compound & space group & case & functional & calculated E_gap [eV] & observed \\
\hline
ScAlO3 & R3c & - & B3LYP & 6.8 & - \\
ordered K0.5Na0.5Ta0.5Nb0.5O3 & Pmmm, orthorhombic & - & LDA (VWN) & 1.8 & - \\
BaS & P63/mmc, hexagonal & (11-20) surface, 4.4 Å film & WC & 2.2 & bulk BaS (phase not stated): band gap = 3.81 eV (2 K, indirect, X-Γ) \\
ordered Li2S0.5Se0.5 & R-3m, rhombohedral & (11-20) surface, 6.2 Å film & DFT (PBE) & 3.0 & - \\